First-principles data

Within optB88-vdW//rev-vdW-DF2, the dissociation step *Ir(C2H4)2 → *Ir(C2H4) + *C2H4 on the (100) facet of Ir (remark: the same calculation in rev-vdW-DF2 missed its lab check; a bond is so stretched that an adsorbate may be little more than its pieces) is found to have an activation energy (E_a) relative to the adsorbed reactant state of 0.18 eV.